Simulation summary

compound, system, functional, remark, result
the aqueous cleavage of the Si-Si bond of Si(OH)3-Si(GeH3)3 (a cluster model of SiGe) by OH⁻, "3 further explicit waters, etchant at 1 mol/L, associative path", r²SCAN-D4/SMD//B3LYP-D4, this method missed its lab check; the change with temperature is unreliable, "log10 k (Eyring, per bond, k in s⁻¹, 80 °C, 1 M etchant) 4.1"
aqueous cleavage of the Si-O bond of Si(CH3)(OH)2-OSiH3 (a cluster model of a low-k organosilicate) by water (helped by acetic acid), "microsolvated by 3 extra waters, 1 mol/L etchant, associative route", r²SCAN-D4/SMD//B3LYP-D4, this method missed its lab check; the change with temperature is unreliable, "log10 k (Eyring, per bond, k in s⁻¹, 80 °C, 1 M etchant) -0.6"
hydrolytic cleavage of the silicon–oxygen bond of the SiO2 model compound Si(OSiH3)2F-OSiH3 facilitated by aqueous H3PO4, "microsolvated by 3 extra waters, 1 mol/L etchant, associative route", ωB97M-V/C-PCM//B3LYP-D4, this method missed its lab check; the change with temperature is unreliable, "log10 k (Eyring, per bond, k in s⁻¹, 80 °C, 1 M etchant) 0.5; log10 k (Eyring, per bond, k in s⁻¹, 160 °C, 1 M etchant) 0.6"
silicon nitride wet-etch step in which H2O cleaves the Si-N bond of the model cluster SiF3-NHSiH3 in aqueous solution, "microsolvated by 2 additional waters, in pure water, associative channel", ωB97M-V/C-PCM//B3LYP-D4, this method missed its lab check; the change with temperature is unreliable; ωB97M-V's Si-N barriers are far below those from measured etch rates, log10(k_Eyring/s⁻¹) per bond at 80 °C in pure water 4.4; log10(k_Eyring/s⁻¹) per bond at 160 °C in pure water 4.5